ordered MoS₀.₂₅Se₁.₇₅ (space group P3m1) was studied in r2SCAN+D3(BJ), where its lattice constant a equals 3.285 Å, its lattice constant c equals 25.84 Å, its density equals 6.662 g/cm³ and its mean distance to the nearest neighbour equals 2.506 Å.
Pt₂PdNiSi₄ (space group Pm) (-0.5% (010) biaxial strain) was studied in DFT (LDA), where its lattice constant a equals 5.392 Å, its lattice constant b equals 3.520 Å, its lattice constant c equals 5.824 Å, its density equals 10.03 g/cm³, its mean distance to the nearest neighbour equals 2.355 Å and its shortest distance from Pt to its first shell of neighbours equals 2.334 Å.
Within DFT (PBE), ScTaPb₂Ge₂ (space group C2) (+4.5% (100) biaxial strain) is found to have a lattice constant a of 5.607 Å, a lattice constant b of 9.812 Å, a lattice constant c of 5.747 Å, a density of 9.759 g/cm³, a mean distance to the nearest neighbour of 2.892 Å and a shortest distance from Ge to its first shell of neighbours of 2.840 Å.
Within DFT (PBEsol), Rb₂MnF₆ (space group Fm-3m) (+0.8% (111) biaxial strain) is found to have a lattice constant a of 8.490 Å, a density of 3.690 g/cm³, a mean distance to the nearest neighbour of 2.083 Å, a shortest distance from Mn to its first shell of neighbours of 1.821 Å, a longest distance from Mn to its first shell of neighbours of 1.821 Å and a strain normal to the (111) plane of -0.684 %. When unstrained Rb2MnF6 (cubic, K2PtCl6 type, Fm-3m) is measured, a = 8.43 Å (X-ray powder diffraction) and the density is 3.7 g/cm³ (flotation).